First-principles data

Task: estimate the r2SCAN meta-GGA result for Si in an interstitial position in tetragonal magnesium difluoride (remark: the spin is unsure; a lower state may be missing; the guest may have taken a host atom's site).
Answer: number of unpaired electrons (q = +2) 0.0

Q: What does HISS give for a Si dangling bond (backed by one Ge, one O and one Si) with added OH near the interface of HfO2/SiO2 on Si0.5Ge0.5(001) strained to Si (interface 1 (upper (001) face of Si0.5Ge0.5 under SiO2), 0.6 Å into Si0.5Ge0.5) (remark: one site in one model; the site was built around H, so may be tight; a lower structure may be missing; not checked against measurements)?
A: The binding energy with respect to a gas-phase OH radical, positive when bound, with charge q = 0 before and after is 4.96 eV, the binding energy (positive if bound) relative to a free OH radical (Fermi level at the VBM of Si0.5Ge0.5) is 4.91 eV, the binding energy (positive if bound) relative to a free OH radical (Fermi level at mid-gap of Si0.5Ge0.5) is 4.96 eV and the binding energy (positive if bound) relative to a free OH radical (Fermi level at the CBM of Si0.5Ge0.5) is 4.96 eV.

Q: What does LAK on r2SCAN geometries give for a Zn atom (with a share of the trapped electrons; neighbours O at 1.93 and 1.96 Å; nearest metal In at 2.60 Å; 1.67 Å from the defect) at an O vacancy (charge 0; the missing O was bonded to 1 In, 1 Ga and 1 Zn; nearest metals Zn at 1.7 Å, In at 1.7 Å, Ga at 2.8 Å, In at 3.1 Å and Ga at 3.3 Å) in a-InGaZnO4 (low density, 5.24 g/cc) (remark: such values missed their lab check; a learned potential made the glass)?
A: The ⁶⁷Zn NQCC (C_Q) is 44.2 MHz and the electric field gradient asymmetry parameter is 0.23.

Q: What does B2GP-PLYP-D3(BJ)//ωB97X-D3(BJ) give for gaseous GaH(PH3) (name: hydrido(phosphine)gallium) (remark: not checked against measurements)?
A: The vertical ionization potential is 7.69 eV, the adiabatic IP is 7.21 eV, the EA (vertical) is 0.01 eV, the adiabatic EA is 0.11 eV and the anion VDE is 0.22 eV.

Q: What does LAK on r2SCAN geometries give for an O atom (bonded to 4 In; 3.39 Å from the defect) at interstitial H (charge -1; as H on metal; nearest metals In at 1.9 Å, In at 2.0 Å, Ga at 2.8 Å, In at 3.0 Å and In at 3.1 Å) in amorphous 4:1:1 indium-gallium-zinc oxide (remark: such values missed their lab check; a learned potential made the glass; usually not the lowest form at this charge)?
A: The C_Q (e²qQ/h) of ¹⁷O is 1.88 MHz.

Task: estimate the r2SCAN with half a core hole result for an O atom (neighbours Zn at 1.99 Å (which has 4 O), Zn at 2.04 Å (5 O), Zn at 2.05 Å (5 O), In at 2.14 Å (5 O); 3.56 Å from the defect) at an O vacancy (charge 0; the missing O was bonded to 2 In and 2 Zn; nearest metals In at 1.7 Å, Zn at 2.3 Å, In at 2.5 Å, Zn at 2.6 Å and Zn at 3.1 Å) in amorphous ternary oxide containing indium and zinc in a mole ratio of 1 to 3 (remark: such values missed their lab check; a learned potential made the glass; it may ionize in a larger cell; includes a lasting rearrangement of the glass).
Answer: O K-edge XAS onset shift vs. the same atom in the defect-free structure -0.46 eV and O K-edge XAS centroid shift vs. the same atom in the defect-free structure 0.13 eV

Q: What does HSE06-D3(BJ)//r2SCAN+rVV10 give for the etch step (*Ge)SiCl3 + Cl(g) → *Ge• + SiCl4(g) (Cl• breaking the last Si-Ge back bond, from the Si side; once the site has reacted with 2 Cl2; Ge in place of three of the site's Si neighbours) on silicon (100)-(2×1) with a single chlorine on each dimer atom (surface area of 1.18 nm² per cell) (remark: this method missed its lab check on barriers; a lower path may exist; includes the strain of a crowded layer; semilocal DFT tends to lower or remove radicals' barriers)?
A: The activation barrier relative to the adsorbed state is 0.66 eV.

Q: What does HSE06 on r2SCAN geometries give for an In atom (bonded to 5 O; 3.22 Å from the defect) at an O vacancy holding one H (charge -1; as H on metal; the missing O was bonded to 2 In and 1 Zn; nearest metals In at 1.6 Å, In at 2.1 Å, In at 2.2 Å, Zn at 2.6 Å and Zn at 3.1 Å) in amorphous 3:1:1 indium-gallium-zinc oxide (remark: such values missed their lab check, which had only other elements; a learned potential made the glass; it may ionize in a larger cell; metals trap two of the electrons, and in HSE06 such forms are almost never as stable as charge +1)?
A: The ¹¹⁵In quadrupolar coupling constant C_Q is -336 MHz.

Task: estimate the ωB97M-V//ωB97X-D3(BJ) result for gaseous InMe(vinyl) (name: methyl(vinyl)indium).
Answer: root-mean-square orbital radius r_rms of the excess electron (relaxed anion) 2.2 angstrom

Q: What does optB88-vdW//r2SCAN+rVV10 give for the reaction AlMe3 → C3H8Al* + H* (by C-H scission; AlMe3 = trimethylaluminium) at a full inhibitor layer of butanethiol (bound by BuSH → C4H9S* + ½ H2; 5.7 per nm²), less one molecule per cell, on clean Ru(0001) surface (A = 1.57 nm² per cell) (remark: not checked against measurements; other bonds change too)?
A: The final-state energy with products adsorbed, relative to reactants at infinite separation is -1.27 eV.

Q: What does CCSD(T)//PBE0-D3(BJ) give for the gas-phase reaction Mg(NMe2)2 + NH3 → Mg(NH2)(NMe2) + HNMe2 (remark: not checked against measurements)?
A: The reaction enthalpy at 298 K is -9.8 kJ mol⁻¹.

Q: What does binary-encounter-Bethe (BEB) theory on Hartree-Fock orbitals with an ωB97M-V threshold give for gaseous CrO2Br (name: bromodioxochromium) (remark: not checked against measurements; its ionization threshold is unsure; Hartree-Fock's electronic state may differ from DFT's)?
A: The total cross section for ionization by electron impact at 100 eV is 8.61 Å², the total cross section for ionization by electron impact at 200 eV is 7.21 Å², the total cross section for ionization by electron impact at 500 eV is 4.48 Å² and the total cross section for ionization by electron impact at 1000 eV is 2.79 Å².

Q: What does ωB97X-D3(BJ) give for the exchange reaction SnCl4(g) + Zn(C2H5)2(g) → Sn(C2H5)Cl3(g) + Zn(C2H5)Cl(g)?
A: The distance between the Sn and Cl atoms of the reacting bond in the first reactant is 2.28 angstrom, the Sn–Cl Mayer bond order in the first reactant (reacting bond) is 1.04, the Hirshfeld atomic charge on tin in reactant 1 is 0.56 e, the d(Zn–C) of the reacting bond in the second reactant is 1.96 angstrom, the Mayer bond order of the reacting Zn-C bond in the second reactant is 0.97 and the Hirshfeld charge at the Zn center of the second reactant is 0.48 e.

Q: What does r2SCAN+rVV10 give for a freestanding ZrO2 membrane with (101) faces and 8 cation layers, derived from the polar oIII polymorph (Pca2_1) (polar axis [001], NH occupying surface O sites at a coverage of 1 per 37 Å² on each face) (remark: not checked against measurements; it may have no barrier to the lower form; sensitive to the arrangement of H; only metastable; the k-mesh can miss a band edge)?
A: The ionization energy I at the face with positive polarization charge is 3.60 eV, the ionization energy of the negative polar surface is 5.87 eV, the electron affinity (EA) on the face with positive polarisation charge is 1.81 eV, the E_vac − E_CBM at the negative polar face is 4.09 eV and the computed band-gap energy (counting any surface states) is 1.78 eV.

Q: What does DFT (PBEsol) give for rutile-type TiO2 with 1 substitutional Al on the Ti sublattice and 1 interstitial H per 8-formula-unit cell ((110) film commensurately strained to a IrO2 substrate, minimum-energy configuration among those examined, P1, ideal rutile axes ordered a ≤ b, single domain, 0 K, all strains held constant) (remark: the same calculation in r2SCAN+rVV10 missed its lab check; the cell is polar, so this may be a frozen ferroelectric's response; r2SCAN+rVV10 missed a lab check of how strain shifts anatase's soft mode; undoped rutile TiO2 comes out much too soft)?
A: The electric-field-induced polarisation at 1 MV/cm along the softer of the two film-normal directions is 7.58 μC cm⁻² and the electrostatic energy density stored at 1 MV/cm in the dielectrically softer direction along the film normal is 3.91 J/cm³.

Q: What does r2SCAN-D4//ωB97X-D3(BJ) give for the gas-phase dissociation Mo(MeCp)(CO)2(NO) → Mo(MeCp)(CO)2 + NO (remark: not checked against measurements)?
A: The bond cleavage energy at 0 K is 3.78 eV.

Task: estimate the PBE0-D3(BJ) on r2SCAN+rVV10 geometries result for the reaction Si-N + CH3OH → Si-OCH3 + H-N of one molecule with one Si-N bond in hydrogenated amorphous SiCN with 39 atomic percent hydrogen (simulated as Si36N22C28H54) (one representative 1.72 Å bond, attacked Si coordinated by 2 N and 2 C, leaving N by 3 Si at 113° and 121° to that bond) (remark: not checked against measurements; the glass is a bond-switching model).
Answer: E(pre-reaction complex) − E(empty glass) − E(free molecule) -0.57 eV

Task: estimate the PBE0-D3(BJ)//ωB97X-D3(BJ) result for the gas-phase dissociative electron attachment e⁻ + GeCl3(NEt2) → GeCl3 + NEt2⁻ (remark: not checked against measurements).
Answer: 0 K thermochemical threshold energy 2.30 eV

Q: What does r2SCAN+rVV10//rev-vdW-DF2 give for Al(CH3) on Rh(211) (remark: the same calculation in rev-vdW-DF2 missed its lab check; the slab's lower magnetic state isn't used)?
A: The formation energy relative to Al(s), CH4(g) and H2(g) is -2.14 eV.

Task: estimate the PBE0-D3(BJ)//ωB97X-D3(BJ) result for the gas-phase dissociative electron attachment e⁻ + Ru(PhEt)(dmbd) → Ru(dmbd)⁻ + PhEt (PhEt: ethylbenzene, dmbd: 2,3-dimethylbutadiene) (remark: not checked against measurements).
Answer: 0 K thermochemical threshold energy 2.73 eV

Task: estimate the r2SCAN+rVV10 result for hydroxylated wurtzite ZnO(0001) carrying 5.6 μ-OH per nm², after 5.5 HF per nm² were adsorbed (surface area of 1.08 nm² per cell) (remark: a rebuilt layer, which a real surface needn't reach; the polar slab has an unscreened field).
Answer: energy of the highest occupied electronic state in the slab's upper half, with the vacuum level at zero -7.37 eV and lowest unoccupied state in the upper half of the slab, referenced to the vacuum level -5.66 eV

Q: What does PBE0-D3(BJ) give for the gas-phase reaction Cu(NEtMe) → CuH + MeN=CHMe (remark: not checked against measurements)?
A: The H_TS − H_reactants at 298 K, single step is 135.2 kJ mol⁻¹ and the molar entropy of activation for one step at 298 K and 1 bar is -3 J/(mol K).

Task: estimate the HSE06 on r2SCAN geometries result for an O atom (bonded to 1 In, 1 Ga and 2 Zn; 3.91 Å from the defect) at an O vacancy holding two H (charge 0; as two H on metals; the missing O was bonded to 4 In; nearest metals In at 1.9 Å, In at 2.2 Å, In at 2.4 Å, In at 2.4 Å and Ga at 3.4 Å) in amorphous 3:1:2 indium-gallium-zinc oxide (remark: such values missed their lab check; a learned potential made the glass).
Answer: C_Q (e²qQ/h) of ¹⁷O -2.75 MHz

Q: What does ωB97X-D3(BJ) give for the transition state for the gas-phase silylation reaction WOCl4 + SiHCl3 → WO(SiCl3)Cl3 + HCl (S = 0 pathway)?
A: The r_W–Cl (breaking bond) is 2.64 angstrom, the MBO(W–Cl) for the breaking bond is 0.53, the r_H–Si (breaking bond) is 1.74 angstrom, the MBO(H–Si) for the breaking bond is 0.36, the W···Si separation in the nascent bond is 2.86 angstrom and the Mayer bond order of the forming W-Si bond is 0.46.

Q: What does r2SCAN+rVV10//rev-vdW-DF2 give for the reaction CNH* → NH* + C* on Si-terminated TiSi(210) (axes b < c < a) (remark: not checked against measurements; the surface itself rearranges)?
A: The ΔE of reaction with adsorbates at infinite separation is -0.55 eV.

Q: What does ωB97X-D3(BJ) give for gaseous GaCpMe⁺ (singlet, cation of: (cyclopentadienyl)(methyl)gallium)?
A: The length of the shortest bond between central Ga and ligand C is 1.922 angstrom, the maximum Ga–C distance (central atom to ligand) is 2.167 angstrom and the angle between the Ga–C bond and the Ga–Cp centroid vector is 180 °.

Q: What does PBE0-D3(BJ) give for gaseous MoCl6?
A: The magnitude of the dipole moment is 0.01 D, the HOMO eigenvalue is -9.11 eV, the computed HOMO-LUMO energy gap is 3.33 eV, the zero-point vibrational energy is 21.2 kJ mol⁻¹, the standard absolute molar entropy, 298 K is 411 J/(mol K) and the harmonic frequency of the strongest IR band is 393 cm⁻¹.

Q: What does rev-vdW-DF2 give for O2 on W(110) (remark: some starts fell apart, so it may be short-lived)?
A: The vibrational zero-point energy change accompanying adsorption is 0.05 eV, the adsorbate net charge from Bader charge analysis is -0.68 e, the adsorbate-induced work function change, one adsorbate per 1.14 nm² is 0.49 eV and the ω_max of the adsorbate (harmonic) is 1248 cm⁻¹.

Task: estimate the rev-vdW-DF2 result for Al(acac)I adsorbed on Al/Rh-terminated RhAl(110) (acac: acetylacetonate) (remark: this method missed its lab check; a pose with a barely broken bond is lower; some starts fell apart, so it may be short-lived).
Answer: E_f [Al(s)/CH4(g)/H2O(g)/HI(g)/H2(g) references] 0.30 eV

Task: estimate the transition-state theory on r2SCAN+rVV10 result for methanesulfonic acid adsorbed on clean TiN (100) facet (at a gas pressure of 10 Pa, in a 1.16 nm² simulation cell) (remark: not checked against measurements).
Answer: base-10 logarithm of the equilibrium fractional coverage of the intact adsorbate at 250 °C, without reactions -4.2

Q: What does transition-state theory on rev-vdW-DF2//r2SCAN+rVV10 give for the reaction Hf(MeCp)2Me(OMe) → Hf(MeCp)2(OMe)* + Me* (Hf(MeCp)2Me(OMe) = methoxo(methyl)bis(methylcyclopentadienyl)hafnium) on amorphous WO3 with 4.1 OH per nm² (a model of tungsten's native oxide) (1.46 nm² cell, gas at 10 Pa) (remark: this method missed its lab check on sticking probabilities; a lower path may exist; one patch of a glass that a learned potential made; with estimated vibrations)?
A: The log10(k/s⁻¹) from the adsorbed state at 250 °C is 0.3.

Q: What does r2SCAN+rVV10 on rescaled rev-vdW-DF2 geometries give for substitutional Hf at a top-layer Si site of the Si-terminated tetragonal MoSi2(112) surface (remark: the same calculation in rev-vdW-DF2 missed its lab check on pure metals)?
A: The substitution energy E_sub (Hf on the Si site, elemental solid reference states) is -0.09 eV and the impurity segregation energy, E(this site) − E(same site type 4.4 Å deep) is -1.23 eV.